formula, symmetry, measured, functional, result
CaAc3(110) surface, Pm-3m, -, GGA-PBE, γ_surf 0.71 J/m²
cadmium sulfate, Cmcm, -, "r²SCAN+U, scaled to measurement", photoluminescence (PL) emission energy of divalent manganese from r2SCAN with a Hubbard U correction 2.13 eV
vanadyl phosphate, P4/n, VO(PO4) (phase not stated): formation enthalpy = -1658.5 kJ/mol (298 K), r²SCAN, formation energy per atom -2.43 eV per atom
VSbO5, C2/c, -, r²SCAN+rVV10, theoretical density 4.25 g/cm^3; decomposition energy (negative if stable) -15 meV/atom; cohesive energy 5.15 eV per atom